Simulation summary

According to RPA@r²SCAN, B2CTe (I-42d) has a heat of formation of 0.4 eV atom⁻¹.
At the HSE level, ordered BaGa0.5Al0.5 (R3m) (biaxially strained by +4.5% in the (0001) plane) (remark: without LO-TO splitting) shows a maximum zone-center phonon frequency (no LO-TO splitting) of 254 1/cm.
At the SevenNet-l3i5 (machine-learned potential) level, Al3GdSn (I4mm) (using the GdGaAl3 cell parameters) (remark: without LO-TO splitting) shows a maximum zone-center phonon frequency (no LO-TO splitting) of 406 1/cm.
At the EAM (force field) level, Mo2Ti (Cmcm) shows an atomic volume of 16 Å3/atom.
At the HSE level, RhPt2Sn (P4/mmm) (remark: without LO-TO splitting) shows a maximum zone-center phonon frequency (no LO-TO splitting) of 210 1/cm.
At the SevenNet-l3i5 (machine-learned potential) level, Sc3HfAl2Rh6 (Immm) shows a polycrystalline transverse sound velocity of 1.811 km s⁻¹ and an elastic Debye temperature θ_D of 243.2 K.
According to GGA-PBEsol, BiCl6LiNa2 (R3) has a calculated direct band gap of 4.064 eV.
At the BEEF-vdW level, FeB-type TiSi (Pnma) shows an atomic volume of 15 Å3/atom.
According to GGA-PBEsol, C5Zr6 (C2/m) (using the Ti6C5 cell parameters) has an electron-phonon mass enhancement parameter λ of 0.220 and an electronic mean free path at T = 300 K of 16.64 nm.
At the rVV10 level, Ga2O11Si3Sn (P1) shows a G_Hill of 29.24 GPa, an E_VRH of 72.26 GPa and a ν_H of 0.235.
At the HSE level, high-temperature tetragonal niobium oxyphosphate (biaxially strained by +1.6% in the (100) plane) shows a wavenumber of the lowest-lying optical phonon at the Brillouin zone centre (negative if imaginary) of 78.25 1/cm.
According to AM05, ordered In0.25Ga0.75N (Pmm2) (remark: doubtful) has a long-wavelength index of refraction (isotropic average) of 2.664.
At the N12 level, Cu3Se2 (R32) shows a N(E) within ~0.2 eV of E_F of 0.759 states/eV per atom.
According to GGA-PBEsol, Bi4CdGa4Te (R3m) (biaxially strained by -1.5% in the (11-20) plane) has an atomic volume of 32 Å3/atom.
At the GGA-PBEsol level, Ag2CaS2Se2Si (C2) shows an atomic volume of 22 Å3/atom.
According to GGA-PBEsol, ordered Cd0.5Mg0.5Se (P4/mmm) (remark: without LO-TO splitting) has a maximum zone-center phonon frequency (no LO-TO splitting) of 181 1/cm.
According to GGA-PBEsol, OS7Si4 (P1) has a heat of formation of -0.8 eV atom⁻¹.
At the LDA level, MgO5TiZr (Cmc2_1) shows a heat of formation of -3.5 eV atom⁻¹.
At the RPA@r²SCAN level, BeLiP (P-6m2) shows a heat of formation of 0.2 eV atom⁻¹.
At the HSE level, BeTe (F-43m) (-0.75% uniaxial strain along [110]) shows a wavenumber of the lowest-lying optical phonon at the Brillouin zone centre (negative if imaginary) of 474.8 1/cm.
At the mBEEF level, Pb2CdS2Se (Cm) (+2% biaxial strain in the (001) plane) shows a calculated direct band gap of 1.652 eV.
At the LAK level, cesium tellurate (Cs2TeO4) (I4/mmm) (using the Rb2TeO4 cell parameters) shows a calculated bandgap of 2.2 eV.
At the PET-OMat-S+D3(BJ) (machine-learned potential) level, Bi2Ca2Sr (P-3m1) shows a G_Hill of 15.59 GPa, an E_VRH of 39.65 GPa, a single-crystal elastic constant C11 of 54.17 GPa, a single-crystal elastic constant C12 of 22.61 GPa, a single-crystal elastic constant C13 of 22.41 GPa and a single-crystal elastic constant C33 of 29.76 GPa.
At the GGA-PBEsol level, CdSSe2TeZn3 (P1) (+0.8% strain applied along the [001] axis) shows a strain energy per atom of 0.319 meV/atom and a σ (uniaxial, tension positive) of 0.532 GPa.